{"formula": "rhombohedral YOF(01-12) on a hexagonal Ti(0001) substrate", "xc": "r2SCAN+rVV10", "remark": "an idealized interface; this method failed its lab check", "inverse interfacial capacitance density including ionic relaxation [m²/F]": -1.3, "relaxed-ion EOT penalty [Å]": -0.4}
{"formula": "rock-salt MgO(100) on a bcc Ta(100) substrate", "xc": "r2SCAN+rVV10", "remark": "an idealized interface; this method failed its lab check", "inverse interfacial capacitance density including ionic relaxation [m²/F]": -2.2, "relaxed-ion EOT penalty [Å]": -0.8}
{"formula": "tetragonal ZrO2(001) on a fcc Ni(100) substrate", "xc": "r2SCAN+rVV10", "remark": "an idealized interface; this method failed its lab check", "inverse interfacial capacitance density including ionic relaxation [m²/F]": 1.1, "relaxed-ion EOT penalty [Å]": 0.4}
{"formula": "triclinic HfZrO4(001) on a cubic TaC(100) substrate", "xc": "r2SCAN+rVV10", "remark": "an idealized interface; this method failed its lab check", "inverse interfacial capacitance density including ionic relaxation [m²/F]": -0.7, "relaxed-ion EOT penalty [Å]": -0.2}